DFT results

Crystal & Space group & Functional & Remark & Formation energy [eV/atom] \\
\hline
W$_{3}$MoSSe$_{7}$ & Cm & PET-MAD-S 1.6 (machine-learned potential) & doubtful: it includes the strain energy of another functional's geometry & -0.7 \\